Computed values

We ran HISS on near-interfacial V_O defect with one H atom added, a-HfO2 on a-Al2O3 (d_int = 0.9 Å (in a-HfO2, from interface #1)) (remark: one site in one model; shallow levels aren't counted; the passivant doesn't stay bonded at the defect; includes a wider rearrangement of the stack; its depth differs with its charge) and found that its energetically favored charge state with the Fermi level at the top of the valence band of amorphous HfO2 is 3 e and its stable charge state at the CBM of amorphous HfO2 is -1 e.